formula; symmetry; system; method; remark; surface energy [J m-2]
BCLa₂; C2/m, no. 12; (5 1 3̄) facet; DFT-r2SCAN; -; 0.77
Al₃GaN₄; Pmn2₁, no. 31; (1 0 0) facet; r2SCAN+rVV10; -; 2.59
InGaTe2; R3m; (11-23) surface; r2SCAN+rVV10; perhaps lowered by a distortion; 0.27
Co₈Li₃Si₈Ti₃V₅; Pmm2, no. 25; (0 1 0) facet, without spin polarization; DFT-r2SCAN; -; 2.47